First-principles data

* bare Mo(110) surface, surface Mo atom (bonded to H and 10 Mo, and to C of the adsorbate; level with the adsorbate-free surface's top heavy atom) beside intact adsorbed (benzene)(1,3-cyclohexadiene)ruthenium, coverage 0.89 per nm²: r2SCAN ΔSCF on r2SCAN+rVV10 geometries (remark: its lab check passed, but had no case like this; partly dissociated, with a bond stretched by over 18%) Mo 3d5/2 core-level binding energy (CLBE, Fermi-level reference, aligned to one measured peak) 227.80 eV, Mo 3d5/2 CLS relative to the substrate component -0.10 eV, Mo 3d5/2 core-level shift excluding final-state screening, relative to the same line of the substrate 0.01 eV, final-state contribution to the Mo 3d5/2 core-level shift relative to the substrate peak -0.11 eV